Computed values

crystal & space group & system & method & result \\
\hline
HgCd₆MgTe₈ & P1 & neutral cadmium vacancy (site 2 of 6), 32-atom cell, from the pure elements & GGA-PBEsol & formation enthalpy 2.49 eV \\
Al₂B₆P₂Sb₅As & Cm & - & optPBE-vdW & density of states within about 0.4 eV of the Fermi energy 0.114 states/eV per atom \\